DFT results

Cd$_{2}$HgZn$_{2}$Te$_{5}$ [R3m], R3m configuration, 30% heteroatomic pairs; Stillinger-Weber (force field); elastic Debye temperature θ$_{D}$: 183.1 K
CsNa2As [R-3m]; r²SCAN; elastic Debye temperature θ$_{D}$: 177.9 K
Zr$_{3}$Pt$_{4}$P$_{4}$ [I-42m]; r²SCAN; elastic Debye temperature θ$_{D}$: 262.9 K
Cd$_{3}$AsCl$_{3}$ [Pm]; GGA-PBEsol; elastic Debye temperature θ$_{D}$: 135.2 K
CoVAl [I4mm]; GGA-PBEsol; elastic Debye temperature θ$_{D}$: 566.5 K
CuCd2AlTe4 [I-42m]; r²SCAN; elastic Debye temperature θ$_{D}$: 196.0 K
FeRh$_{2}$Te$_{4}$ [P-1]; PET-OMat-S (machine-learned potential); elastic Debye temperature θ$_{D}$: 225.8 K
MgY$_{2}$HfO$_{6}$ [R-3]; r²SCAN; elastic Debye temperature θ$_{D}$: 483.2 K
In$_{3}$BAs$_{4}$ [Cm]; GGA-PBEsol; elastic Debye temperature θ$_{D}$: 270.8 K
MoC [P6$_{3}$/mmc], at the lattice parameters of MoN; r²SCAN; elastic Debye temperature θ$_{D}$: 798.8 K [observed: unstrained MoC (phase not stated): Debye temperature 620 K]
delta-SnAu; GGA-PBEsol; elastic Debye temperature θ$_{D}$: 168.6 K
Mn2Al3Ga3 [P2/m]; PET-OMat-S (machine-learned potential); elastic Debye temperature θ$_{D}$: 423.8 K